Computed values

* bixbyite In₂O₃ [Ia3̄, cubic], Alᵢ, in the energetically most favorable arrangement on its migration route: r²SCAN (remark: not checked against measurements) relaxation volume (charge +3, Fermi level at the valence band top) 21.1 Å³, relaxation volume (charge +3, Fermi level at the conduction band bottom) 37.3 Å³
* sapphire (Al₂O₃), Inᵢ, in the energetically most favorable arrangement on its migration route: PBEsol (remark: a rival form or path lies close; not checked against measurements) relaxation volume (charge +1, Fermi level at the valence band top) 28.3 Å³, relaxation volume (charge +1, Fermi level at the conduction band bottom) 36.5 Å³